crystal	symmetry	system	theory	⟨δ⟩ relative to CaSnO₃ or SnO₂ [mm/s]
MnCoSn	#59	119Sn Mössbauer spectrum	r²SCAN	1.58
Y₂Zn₃Sn₃	#47	119Sn Mössbauer spectrum	r²SCAN	2.17